DFT results

reaction C2H5Br(g) + e⁻ → C2H5⁺(g) + Br(g) + 2e⁻, parent molecule: bromoethane by CCSD(T)//ωB97X-D3(BJ) -> thermochemical threshold E_th(0 K) 11.03 eV
I atom elimination from ScI2(OH) upon gas-phase electron capture to leave the ScI(OH)⁻ anion by PBE0-D3(BJ)//ωB97X-D3(BJ) (remark: not checked against measurements) -> thermochemical threshold E_th(0 K) 2.80 eV
the gas-phase dissociative ionization e⁻ + RuCp(allyl) → RuCp⁺ + allyl + 2 e⁻ by ωB97M-V//ωB97X-D3(BJ) (remark: not checked against measurements) -> thermochemical threshold E_th(0 K) 9.53 eV
the gas-phase dissociative electron attachment e⁻ + Al(CH2SiMe3)Cl2 → AlCl2 + CH2SiMe3⁻ by PBE0-D3(BJ)//ωB97X-D3(BJ) (remark: not checked against measurements) -> thermochemical threshold E_th(0 K) 2.82 eV
dissociative electron capture by gaseous Cr(PF3)3 to form the Cr(PF3)2⁻ anion and neutral PF3 by r²SCAN-D4//ωB97X-D3(BJ) (remark: not checked against measurements; a ground state's spin is unsure) -> thermochemical threshold E_th(0 K) -0.32 eV
dissociative electron ionisation of an isolated HNCO molecule giving neutral NCO, H⁺ and 2 outgoing electrons, parent molecule: isocyanic acid by PBE0-D3(BJ)//ωB97X-D3(BJ) -> thermochemical threshold E_th(0 K) 18.29 eV
gas-phase dissociative electron attachment e⁻ + Hf(iPr)Cl3 → HfCl3 + iPr⁻ by ωB97M-V//ωB97X-D3(BJ) (remark: not checked against measurements) -> thermochemical threshold E_th(0 K) 3.33 eV
gas-phase dissociative electron attachment e⁻ + InMe2(OiPr) → InMe2 + OiPr⁻ by B2GP-PLYP-D3(BJ)//ωB97X-D3(BJ) (remark: not checked against measurements) -> thermochemical threshold E_th(0 K) 1.74 eV
reaction AlHFCl(g) + e⁻ → AlHCl⁺(g) + F(g) + 2e⁻ by r²SCAN-D4//ωB97X-D3(BJ) (remark: not checked against measurements) -> thermochemical threshold E_th(0 K) 14.17 eV
electron-impact dissociative attachment of PtO(OH)2 gas forming Pt(OH)2 and O⁻ by CCSD(T)//ωB97X-D3(BJ) (remark: not checked against measurements; some of this molecule's thresholds have a large triples correction; a ground state's spin is unsure) -> thermochemical threshold E_th(0 K) 1.85 eV
dissociative electron ionisation of an isolated CoO(OH) molecule giving neutral Co(OH), O⁺ and 2 outgoing electrons by CCSD(T)//ωB97X-D3(BJ) (remark: not checked against measurements; some of this molecule's thresholds have a large triples correction) -> thermochemical threshold E_th(0 K) 18.19 eV
dissociative electron ionisation of an isolated RhOF2 molecule giving neutral RhOF, F⁺ and 2 outgoing electrons by r²SCAN-D4//ωB97X-D3(BJ) (remark: not checked against measurements) -> thermochemical threshold E_th(0 K) 21.40 eV
gas-phase dissociative ionization e⁻ + Ga(MeCp)Me2 → Ga(MeCp)Me⁺ + CH3 + 2 e⁻ by r²SCAN-D4//ωB97X-D3(BJ) (remark: not checked against measurements) -> thermochemical threshold E_th(0 K) 8.25 eV
gas-phase dissociative electron attachment e⁻ + HfMe(NMe2)2 → Hf(NMe2)2⁻ + CH3 by PBE0-D3(BJ)//ωB97X-D3(BJ) (remark: not checked against measurements) -> thermochemical threshold E_th(0 K) 2.98 eV
reaction MgFCl(g) + e⁻ → MgCl⁺(g) + F(g) + 2e⁻ by r²SCAN-D4//ωB97X-D3(BJ) (remark: not checked against measurements) -> thermochemical threshold E_th(0 K) 13.64 eV
gas-phase dissociative ionization e⁻ + SiMe2Br2 → SiMe2Br⁺ + Br + 2 e⁻ by B2GP-PLYP-D3(BJ)//ωB97X-D3(BJ) (remark: not checked against measurements) -> thermochemical threshold E_th(0 K) 10.75 eV
gas-phase EI fragmentation pathway C3H8 + e⁻ → [C2H5]⁺ + CH3 + 2e⁻, parent molecule: propane by CCSD(T)//ωB97X-D3(BJ) -> thermochemical threshold E_th(0 K) 11.83 eV
gas-phase ion-pair formation e⁻ + MoPhCl5 → MoPhCl4⁺ (rearranged) + Cl⁻ + e⁻ by B2GP-PLYP-D3(BJ)//ωB97X-D3(BJ) (remark: not checked against measurements) -> thermochemical threshold E_th(0 K) 5.75 eV
dissociative ionization of gaseous Co(CO)3(NO) by electron impact to give Co(CO)3 + NO⁺ + 2 e⁻ by ωB97M-V//ωB97X-D3(BJ) (remark: not checked against measurements; spin-contaminated) -> thermochemical threshold E_th(0 K) 10.92 eV
the gas-phase dissociative ionization e⁻ + BCl2(dmp) → BCl2 + dmp⁺ (rearranged) + 2 e⁻, dmp: 3-dimethylaminopropyl by r²SCAN-D4//ωB97X-D3(BJ) (remark: not checked against measurements) -> thermochemical threshold E_th(0 K) 10.07 eV
gas-phase dissociative ionization e⁻ + AsHMe → AsMe + H⁺ + 2 e⁻ by CCSD(T)//ωB97X-D3(BJ) (remark: not checked against measurements) -> thermochemical threshold E_th(0 K) 16.46 eV
gas-phase ion-pair formation e⁻ + YCl3(NCMe) → YCl2(NCMe)⁺ + Cl⁻ + e⁻, NCMe: acetonitrile by PBE0-D3(BJ)//ωB97X-D3(BJ) (remark: not checked against measurements) -> thermochemical threshold E_th(0 K) 7.26 eV
gas-phase dissociative ionization e⁻ + GaF3(OMe2) → GaF2(OMe2)⁺ + F + 2 e⁻ by ωB97M-V//ωB97X-D3(BJ) (remark: not checked against measurements) -> thermochemical threshold E_th(0 K) 12.58 eV
reaction TaCl2(OH)(g) + e⁻ → TaCl(OH)⁺(g) + Cl(g) + 2e⁻ by PBE0-D3(BJ)//ωB97X-D3(BJ) (remark: not checked against measurements; a ground state's spin is unsure) -> thermochemical threshold E_th(0 K) 12.09 eV
gas-phase dissociative ionization e⁻ + CF3CHFCF3 → i-C3F7 + H⁺ + 2 e⁻, parent molecule: 1,1,1,2,3,3,3-heptafluoropropane by PBE0-D3(BJ)//ωB97X-D3(BJ) -> thermochemical threshold E_th(0 K) 17.77 eV
ion-pair production in the gas phase (e + TeF3 → TeF2⁺ + F⁻ + e) by ωB97M-V//ωB97X-D3(BJ) (remark: not checked against measurements) -> thermochemical threshold E_th(0 K) 9.13 eV
gas-phase dissociative ionization e⁻ + Te(SMe)2 → Te(SMe)⁺ + SMe + 2 e⁻ by B2GP-PLYP-D3(BJ)//ωB97X-D3(BJ) (remark: not checked against measurements; a ground state's spin is unsure) -> thermochemical threshold E_th(0 K) 10.23 eV
the gas-phase ion-pair formation e⁻ + Se(SiMe3)2 → Se(SiMe3)⁻ + SiMe3⁺ + e⁻ by ωB97M-V//ωB97X-D3(BJ) (remark: not checked against measurements) -> thermochemical threshold E_th(0 K) 7.25 eV
gas-phase dissociative ionization e⁻ + Cu(acac)(OH2) → Cu(OH2)⁺ + acac + 2 e⁻, acac: acetylacetonato by PBE0-D3(BJ)//ωB97X-D3(BJ) (remark: not checked against measurements) -> thermochemical threshold E_th(0 K) 10.09 eV
gas-phase dissociative ionization e⁻ + Hf(iPr)(OMe)3 → Hf(iPr)(OMe)2 + OCH3⁺ (rearranged) + 2 e⁻ by r²SCAN-D4//ωB97X-D3(BJ) (remark: not checked against measurements) -> thermochemical threshold E_th(0 K) 12.61 eV
the gas-phase dissociative ionization e⁻ + B(CH2tBu)Cl2 → B(CH2tBu)Cl + Cl⁺ + 2 e⁻ by PBE0-D3(BJ)//ωB97X-D3(BJ) (remark: not checked against measurements) -> thermochemical threshold E_th(0 K) 18.02 eV
the gas-phase dissociative electron attachment e⁻ + Mo(iPrCp)2H → Mo(iPrCp)H + iPrCp⁻ by PBE0-D3(BJ)//ωB97X-D3(BJ) (remark: not checked against measurements; a ground state's spin is unsure) -> thermochemical threshold E_th(0 K) 3.28 eV